Calculated properties

r2SCAN gives RuAlMo4N2 (space group P-6m2) (-1.5% uniaxial strain along [11-20]) an average DOS within approximately ±0.2 eV of the Fermi level of 0.597 states/eV per atom, an energy relative to the unstrained structure of 1.665 meV per atom and a σ_uniaxial (tensile > 0) of -3.353 GPa. EAM (force field) gives Ni3Pt2Fe3 (space group R3m) a cell volume per atom of 12.0 Å³/atom.